Computed values

Crystal & Symmetry & System & Method & Remark & Result \\
\hline
Nb2IrRh & P4/mmm & - & HSE03 & - & DOS near E_F (about ±0.4 eV) 0.712 states/eV per atom \\
silicon pyrophosphate & #14 & point defect V_O (q = 0) (site 2 of 4), 40-atom cell, from the pure elements & DFT-HSE06 & - & formation energy E_f 4.61 eV \\
La3Zn2Sn2 intermetallic & #71 & - & r²SCAN+SOC & doubtful: it includes the strain energy of another functional's geometry & heat of formation -0.73 eV atom⁻¹ \\
calcium rhodium fluoride (CaRhF6) & #148 & point defect La_Ca, 1 in 4 & mTASK & - & net spin magnetic moment per cell 3 μB; maximum site-projected spin moment 0.613 μB \\
Mg4Zn3O7 & Imm2 & - & WC & - & calculated largest gap near E_F 2.271 eV; calculated highest occupied to lowest unoccupied eigenvalue gap 2.271 eV \\
lanthanum iridium oxide (La3IrO7) & #63 & point defect Ru_Ir, 1 in 4 & DFT-r2SCAN & - & ΔE_sub -1.28 eV \\
WMoS3Se & P2/m & - & r²SCAN+D3(BJ) & doubtful & average electron effective mass 0.61 m₀ \\
YBiO2I2 & #99 & 2D slab, 3 layers & HSEsol & doubtful & valence band maximum below the vacuum level 6.81 eV \\